Calculated properties

Within DFT (PBEsol), InFeRuNb (F-43m) is found to have a formation enthalpy of -0.12 eV/atom. Within r2SCAN+rVV10+SOC, K3NbSe2Te2 (Fmm2) is found to have a formation enthalpy of -1.12 eV/atom.